Simulation summary

Task: estimate the r²SCAN result for the complex formed by O at the C position and Sc at the Si position in 4H-silicon carbide (4H, q = -1, C site (4 × Si at 1.88–1.90 Å) + Si site (4 × C at 1.88–1.89 Å)).
Answer: Bader charge of Si (mean over 3 atoms 3.6 Å from the defect's centre) 2.73 e, Bader charge of C (mean over 2 atoms 3.6 Å from the defect's centre) -2.75 e and Bader charge of Si (one atom 4.2 Å from the defect's centre) 2.75 e

Q: What does rev-vdW-DF2 give for Ir_Ru in Ru(10-10) (site depth 4.6 Å) (remark: this method missed its lab check on pure metals)?
A: The substitution energy (Ir taken from solid Ir, Ru returned to solid Ru) is -0.24 eV.

Task: estimate the r²SCAN result for the Ga2O3 analogue of monolayer α-In2Se3 (in a form with sixfold metals and the middle anion off-centre, on its own relaxed lattice) (remark: not checked against measurements).
Answer: energy relative to the polar form 76.57 meV per 5-atom cell

Task: estimate the r2SCAN ΔSCF result for an Al atom (bonded to 1 F at 1.71 Å and 3 O at 1.75 to 1.79 Å; bonded to the added F; 3.5 Å into the amorphous Al2O3 from the electrode's outer plane) at interstitial F (2.0 Å into the amorphous Al2O3 from the electrode's outer plane) in a stack of amorphous Al2O3 sandwiched between TaN(001) electrodes with 4.8 additional O atoms/nm² (remark: atoms' shifts narrowly missed their lab check; one small model of the interface; the stack has a lower, rebuilt form; the shift's zero is unsure by a few tenths of an eV; the frozen core made Al's shifts 12% off in test molecules).
Answer: core-level Al 2p binding-energy shift (relative to the mean line 3 to 5.5 Å from the metal in the amorphous Al2O3 without the defect) 0.61 eV

Q: What does binary-encounter-Bethe (BEB) theory on G0W0 levels//ωB97X-D3(BJ) give for gaseous AlH2(OH2) (name: aquadihydridoaluminium) (remark: this method missed its lab check)?
A: The peak total electron-impact ionization cross section is 7.30 Å².

Q: What does transition-state theory with Eckart tunneling on PW6B95-D3(BJ)//ωB97X-D3(BJ) give for the gas-phase conversion of WCl5 to WBrCl4 via protonolysis by HBr with release of HCl (remark: the same calculation in ωB97M-V missed its lab check on rates; strong spin-orbit coupling is left out)?
A: The log10 of the rate constant in cm³ molecule⁻¹ s⁻¹ (100 °C, high-pressure limit) is -14.5, the log10 of the rate constant in cm³ molecule⁻¹ s⁻¹ (200 °C, high-pressure limit) is -14.2, the log10 of the rate constant in cm³ molecule⁻¹ s⁻¹ (300 °C, high-pressure limit) is -14.0 and the log10 of the rate constant in cm³ molecule⁻¹ s⁻¹ (400 °C, high-pressure limit) is -13.8.

Task: estimate the r²SCAN result for the complex formed by W at the In position and antisite Zn on the Ga sublattice in InGaZnO4 (IGZO) (space group #10) (ordered cation arrangement, at the In site with 6 O nearest neighbours, mean distance 2.19 Å, net magnetization 0 μB in charge state +2 and 1 μB in charge state +1) (remark: from an extrapolated curve; such barriers missed their lab check, and real ones can be far lower).
Answer: classical capture barrier from the configuration-coordinate curves (electron capture at charge +2) 0.20 eV, Marcus capture barrier (electron capture at charge +2) 0.14 eV and Marcus capture barrier (hole capture at charge +1) 0.11 eV

Task: estimate the HSE result for the complex formed by Be at the B position and the H interstitial in BN (boron nitride) (space group #216) (most stable geometry for each charge state) (remark: the pair may not be bound; not checked against measurements).
Answer: transition level above the valence band top at a hydrostatic volume change of -1.5% (0/-2) 5.078 eV, transition level above the valence band top at a hydrostatic volume change of +1.5% (0/-2) 4.972 eV, transition level above the valence band top at -2% biaxial strain in the (001) plane in the most favourable orientation (0/-2) 5.064 eV, transition level above the valence band top at +2% biaxial strain in the (001) plane in the most favourable orientation (0/-2) 4.749 eV, transition level above the valence band top at -1% strain under uniaxial stress along [110] in the most favourable orientation (0/-2) 5.007 eV and transition level above the valence band top at +1% strain under uniaxial stress along [110] in the most favourable orientation (0/-2) 4.950 eV

Task: estimate the harmonic transition-state theory on RPBE//rev-vdW-DF2 result for the reaction Ir(MeCp)(chd)* → Ir(chd)* + (MeCp)* on Ir(111) precovered with 5.6 CO per nm² (1.61 nm² cell, chd: 1,3-cyclohexadiene) (remark: any barrier to entering the layer is left out; DFT didn't follow the whole path).
Answer: log10 of the reaction probability per collision from the gas (300 °C, if the layer doesn't block it) -26.5

Q: What does HSE give for Zr on La's site next to a vacancy of O in hexagonal La2O3 (space group P-3m1) (charge +2, spin 1/2, on the O site with 4 La at a mean 2.39 Å, about C3v symmetry, nucleus: O with 1 Zr at 2.14 Å and 3 La at 2.40 to 2.49 Å, 2.4 Å from the atom with the most spin, mean of 3 alike)?
A: The principal ¹⁷O hyperfine value (smallest in size) is -2.75 MHz, the principal ¹⁷O hyperfine value (middle in size) is -2.78 MHz, the principal ¹⁷O hyperfine value (largest in size) is -6.75 MHz and the core-polarization part of the isotropic ¹⁷O hyperfine coupling is 0.50 MHz.

Q: What does ωB97M-V//ωB97X-D3(BJ) give for the gas-phase oxidative addition MoHCp(CO)2 + CH4 → MoH2(CH3)Cp(CO)2 (remark: this method missed its lab check on activation energies)?
A: The activation enthalpy at 298 K (from separated reactants, singlet path) is 9.2 kJ/mol.

Task: estimate the r²SCAN result for amorphous indium gallium zinc oxide (In:Ga:Zn = 4:1:1 in atomic ratio) with interstitial oxygen (avg. over sites) (remark: a learned potential made the glass; not checked against measurements; it may sooner change its charge at most sites; a lower hop is often missed).
Answer: lowest single-hop barrier (charge -2, the spare oxide ion moves on) 0.90 eV and lowest single-hop barrier (charge 0, the O-O bond passes to another pair of O) 0.97 eV

Task: estimate the LDA on r2SCAN+rVV10 geometries result for a shorted capacitor of polar (Pca21) HfO2 (111) between Ru(0001) electrodes (6 cation planes thick, hcp Ru strained to fit the film, abrupt single-domain model, polarization counted from cubic fluorite, with 1/2 F added for each outermost cation at its top interface, polarized toward the top interface) (remark: not checked against measurements).
Answer: shift of the top interface's electron barrier from the stoichiometric interface's -0.06 eV

Task: estimate the r2SCAN on HSE06 geometries result for the complex formed by C at the O position and N at the O position in HfZrO4 (HZO) (space group #7) (polar orthorhombic phase, Hf and Zr in alternate (001) planes, charge 0, spin 1/2, on the O site with 2 Hf and 2 Zr at a mean 2.19 Å and the O site with 2 Hf and 2 Zr at a mean 2.19 Å, about C1 symmetry, nucleus: Zr with 6 O at 2.01 to 2.77 Å, 1 N at 2.17 Å and 1 C at 2.20 Å, 2.2 Å from the atom with the most spin).
Answer: quadrupole coupling eQVzz/h of ⁹¹Zr 64.6 MHz and net spin on the atom (in its Voronoi cell) 0.005 electrons

Task: estimate the r2SCAN+rVV10//rev-vdW-DF2 result for adsorbed CHCHCH on the Al/Cu-terminated (001) facet of the η2 phase of CuAl (lattice parameters a > c > b) (remark: the same calculation in rev-vdW-DF2 missed its lab check).
Answer: formation energy (against CH4(g) and H2(g)) 3.64 eV

Q: What does r2SCAN on r2SCAN+rVV10 geometries give for a surface O atom (bonded to Si, and to Sb of the adsorbate; 0.4 Å below the adsorbate-free surface's top heavy atom) beside the adsorbed product of the step O-H* + SbCl3 → O-SbCl2* + HCl on low-cristobalite SiO2 (101) facet terminated by single silanols at 4.9/nm² (0.61 nm⁻² coverage) (remark: the product may have lower forms; less sure, as electrons probably drifted into a level that the hole pulls down)?
A: The Bader charge of O (with the core hole, counting its charge) is -0.85 e.